Simulation summary

According to r²SCAN, an O atom (bonded to 1 Ga and 3 Zn; 3.59 Å from the defect) at an O vacancy (charge 0; the missing O was bonded to 3 Zn; nearest metals Zn at 1.6 Å, Zn at 1.7 Å, Zn at 2.1 Å, Zn at 3.0 Å and Zn at 3.0 Å) in amorphous indium gallium zinc oxide with an atomic ratio of In:Ga:Zn = 1:1:4 (remark: not checked against measurements; a learned potential made the glass; with the core hole its sign may differ) has an initial-state oxygen 1s core-electron binding energy minus its mean value in the film without defects of 0.57 eV and a ΔEB(O 1s, initial state) with respect to the same site in the defect-free cell of 0.14 eV.
At the r²SCAN level, an O atom (bonded to 1 Ga and 2 Zn; 3.15 Å from the defect) at an O vacancy (charge +2; the missing O was bonded to 1 Ga and 2 Zn; nearest metals Zn at 2.0 Å, Ga at 2.0 Å, Zn at 2.2 Å, Ga at 3.2 Å and Zn at 3.2 Å) in amorphous Ga-Zn oxide (Ga:Zn = 1:2) (remark: not checked against measurements; a learned potential made the glass; includes a lasting rearrangement of the glass; without the cell's charged background, about 0.2 eV higher per unit of positive charge; with the core hole its sign may differ) shows an initial-state oxygen 1s core-electron binding energy minus its mean value in the film without defects of -0.18 eV and a ΔEB(O 1s, initial state) with respect to the same site in the defect-free cell of 0.13 eV.
According to r²SCAN, an O atom (bonded to 4 In; 3.92 Å from the defect) at an O vacancy holding one H (charge +1; as H on metal; the missing O was bonded to 4 In; nearest metals In at 2.0 Å, In at 2.3 Å, In at 2.4 Å, In at 2.8 Å and In at 4.0 Å) in amorphous In₂O₃ (remark: not checked against measurements; a learned potential made the glass; without the cell's charged background, about 0.2 eV higher per unit of positive charge; with the core hole its sign may differ) has an initial-state oxygen 1s core-electron binding energy minus its mean value in the film without defects of 0.41 eV and a ΔEB(O 1s, initial state) with respect to the same site in the defect-free cell of 0.03 eV.
At the r²SCAN level, an O atom (bonded to 2 In, 1 Ga and 1 Zn; 2.52 Å from the defect) at an O vacancy holding one H (charge -1; as H on metal; the missing O was bonded to 1 In, 2 Ga and 1 Zn; nearest metals Ga at 1.5 Å, Zn at 1.7 Å, In at 2.4 Å, Ga at 2.5 Å and Ga at 2.9 Å) in amorphous InGaZnO₄ (remark: not checked against measurements; a learned potential made the glass; it may ionize in a larger cell; metals trap two of the electrons, and in HSE06 such forms are almost never as stable as charge +1; without the cell's charged background, about 0.2 eV higher per unit of positive charge; with the core hole its sign may differ) shows an initial-state oxygen 1s core-electron binding energy minus its mean value in the film without defects of 0.09 eV and a ΔEB(O 1s, initial state) with respect to the same site in the defect-free cell of 0.29 eV.
At the r²SCAN level, an O atom (bonded to 1 In and 2 Ga; 2.53 Å from the defect) at an O vacancy holding two H (charge 0; as two H on metals; the missing O was bonded to 3 In and 1 Zn; nearest metals In at 2.0 Å, In at 2.1 Å, Zn at 2.5 Å, In at 2.6 Å and Zn at 3.2 Å) in amorphous In-Ga-Zn oxide (In:Ga:Zn = 2:1:3) (remark: not checked against measurements; a learned potential made the glass; with the core hole its sign may differ) shows an initial-state oxygen 1s core-electron binding energy minus its mean value in the film without defects of 0.07 eV and a ΔEB(O 1s, initial state) with respect to the same site in the defect-free cell of -0.02 eV.
According to r²SCAN, an O atom (bonded to 2 Ga and 1 Zn; 1.87 Å from the defect) at interstitial H (charge -1; as a hydroxyl; nearest metals Ga at 2.4 Å, Zn at 2.5 Å, Zn at 2.6 Å, Zn at 2.6 Å and Ga at 2.7 Å) in amorphous GaZnO_x (Ga/Zn = 2/1) (remark: not checked against measurements; a learned potential made the glass; metals trap two of the electrons; includes a lasting rearrangement of the glass; without the cell's charged background, about 0.2 eV higher per unit of positive charge; with the core hole its sign may differ) has an initial-state oxygen 1s core-electron binding energy minus its mean value in the film without defects of -0.04 eV and a ΔEB(O 1s, initial state) with respect to the same site in the defect-free cell of 0.32 eV.
At the r²SCAN level, an O atom (bonded to 1 In, 2 Ga and 1 Zn; 2.51 Å from the defect) at an O vacancy holding one H (charge -1; as H on metal; the missing O was bonded to 1 In, 1 Ga and 1 Zn; nearest metals Zn at 2.2 Å, Ga at 2.2 Å, In at 2.5 Å, Ga at 2.8 Å and Zn at 3.1 Å) in amorphous indium gallium zinc oxide with an atomic ratio of In:Ga:Zn = 1:4:1 (remark: not checked against measurements; a learned potential made the glass; it may ionize in a larger cell; metals trap two of the electrons, and in HSE06 such forms are almost never as stable as charge +1; without the cell's charged background, about 0.2 eV higher per unit of positive charge; with the core hole its sign may differ) shows an initial-state oxygen 1s core-electron binding energy minus its mean value in the film without defects of 0.05 eV and a ΔEB(O 1s, initial state) with respect to the same site in the defect-free cell of 0.10 eV.
According to r²SCAN, an O atom (bonded to 1 In and 2 Ga; 2.37 Å from the defect) at an O vacancy (charge +2; the missing O was bonded to 1 In and 2 Ga; nearest metals Ga at 2.1 Å, Ga at 2.2 Å, In at 2.3 Å, Ga at 3.2 Å and In at 3.5 Å) in amorphous In-Ga oxide (In:Ga = 2:1) (remark: not checked against measurements; a learned potential made the glass; without the cell's charged background, about 0.2 eV higher per unit of positive charge; with the core hole its sign may differ) has an initial-state oxygen 1s core-electron binding energy minus its mean value in the film without defects of 0.84 eV and a ΔEB(O 1s, initial state) with respect to the same site in the defect-free cell of 0.57 eV.
According to r²SCAN, an O atom (bonded to 3 Ga; 3.90 Å from the defect) at an O vacancy (charge 0; the missing O was bonded to 3 Ga; nearest metals Ga at 1.6 Å, Ga at 1.7 Å, Ga at 2.3 Å, Ga at 3.2 Å and Ga at 3.3 Å) in amorphous GaZnO_x (Ga/Zn = 5/1) (remark: not checked against measurements; a learned potential made the glass; includes a lasting rearrangement of the glass; with the core hole its sign may differ) has an initial-state oxygen 1s core-electron binding energy minus its mean value in the film without defects of 0.06 eV and a ΔEB(O 1s, initial state) with respect to the same site in the defect-free cell of -0.01 eV.
According to r²SCAN, an O atom (bonded to 2 In and 2 Zn; 2.98 Å from the defect) at interstitial H (charge -1; as H on metal; nearest metals Zn at 1.6 Å, In at 1.8 Å, Zn at 2.4 Å, Zn at 2.9 Å and Zn at 3.1 Å) in amorphous In-Zn oxide (In:Zn = 1:2) (remark: not checked against measurements; a learned potential made the glass; usually not the lowest form at this charge; without the cell's charged background, about 0.2 eV higher per unit of positive charge; with the core hole its sign may differ) has an initial-state oxygen 1s core-electron binding energy minus its mean value in the film without defects of -0.29 eV and a ΔEB(O 1s, initial state) with respect to the same site in the defect-free cell of -0.17 eV.
According to r²SCAN, an O atom (bonded to 4 Zn; 3.27 Å from the defect) at an O vacancy with one H 3.5 Å away (charge -1; as H on metal; the missing O was bonded to 1 In and 3 Zn; the metals nearest to the vacant site are In at 1.6 Å, Zn at 1.9 Å, Zn at 2.6 Å, Zn at 2.6 Å and Zn at 3.0 Å) in amorphous InZnO_x (In/Zn = 1/5) (remark: not checked against measurements; a learned potential made the glass; metals trap two of the electrons, and in HSE06 such forms are almost never as stable as charge +1; includes a lasting rearrangement of the glass; without the cell's charged background, about 0.2 eV higher per unit of positive charge; with the core hole its sign may differ) has an initial-state oxygen 1s core-electron binding energy minus its mean value in the film without defects of -0.22 eV and a ΔEB(O 1s, initial state) with respect to the same site in the defect-free cell of 0.11 eV.
According to r²SCAN, an O atom (bonded to 2 In and 1 Zn; 3.32 Å from the defect) at an O vacancy holding one H (charge +1; as H on metal; the missing O was bonded to 2 In and 1 Ga; nearest metals Ga at 1.9 Å, In at 2.3 Å, In at 2.3 Å, Zn at 3.0 Å and In at 3.7 Å) in amorphous In-Ga-Zn oxide (In:Ga:Zn = 1:2:1) (remark: not checked against measurements; a learned potential made the glass; without the cell's charged background, about 0.2 eV higher per unit of positive charge; with the core hole its sign may differ) has an initial-state oxygen 1s core-electron binding energy minus its mean value in the film without defects of -0.39 eV and a ΔEB(O 1s, initial state) with respect to the same site in the defect-free cell of 0.19 eV.
At the r²SCAN level, an O atom (bonded to 3 In and 1 Ga; 2.71 Å from the defect) at interstitial H (charge -1; as H on metal; nearest metals Ga at 1.6 Å, In at 2.0 Å, Zn at 3.0 Å, Ga at 3.1 Å and In at 3.5 Å) in amorphous In-Ga-Zn oxide (In:Ga:Zn = 2:3:1) (remark: not checked against measurements; a learned potential made the glass; usually not the lowest form at this charge; includes a lasting rearrangement of the glass; without the cell's charged background, about 0.2 eV higher per unit of positive charge; with the core hole its sign may differ) shows an initial-state oxygen 1s core-electron binding energy minus its mean value in the film without defects of 0.55 eV and a ΔEB(O 1s, initial state) with respect to the same site in the defect-free cell of 0.08 eV.
According to r²SCAN, an O atom (bonded to 3 Ga; 2.71 Å from the defect) at an O vacancy (charge 0; the missing O was bonded to 3 Ga; nearest metals Ga at 1.7 Å, Ga at 2.2 Å, Ga at 2.2 Å, Ga at 3.4 Å and Ga at 3.5 Å) in amorphous InGaO_x (In/Ga = 1/5) (remark: not checked against measurements; a learned potential made the glass; includes a lasting rearrangement of the glass; with the core hole its sign may differ) has an initial-state oxygen 1s core-electron binding energy minus its mean value in the film without defects of 0.13 eV and a ΔEB(O 1s, initial state) with respect to the same site in the defect-free cell of 0.41 eV.
At the r²SCAN level, an O atom (bonded to 3 In and 1 Ga; 2.66 Å from the defect) at an O vacancy holding two H (charge 0; as two H on metals; the missing O was bonded to 2 In and 2 Ga; nearest metals Ga at 1.8 Å, In at 2.3 Å, Ga at 2.5 Å, In at 2.6 Å and Ga at 3.5 Å) in amorphous In-Ga oxide (In:Ga = 3:1) (remark: not checked against measurements; a learned potential made the glass; with the core hole its sign may differ) shows an initial-state oxygen 1s core-electron binding energy minus its mean value in the film without defects of 0.00 eV and a ΔEB(O 1s, initial state) with respect to the same site in the defect-free cell of 0.03 eV.
According to r²SCAN, an O atom (bonded to 2 Ga and 1 Zn; 3.36 Å from the defect) at an O vacancy (charge 0; the missing O was bonded to 1 In, 2 Ga and 1 Zn; nearest metals In at 1.6 Å, Ga at 2.0 Å, Zn at 2.1 Å, Ga at 2.2 Å and Zn at 3.6 Å) in amorphous In-Ga-Zn oxide (In:Ga:Zn = 1:3:2) (remark: not checked against measurements; a learned potential made the glass; with the core hole its sign may differ) has an initial-state oxygen 1s core-electron binding energy minus its mean value in the film without defects of -0.02 eV and a ΔEB(O 1s, initial state) with respect to the same site in the defect-free cell of 0.13 eV.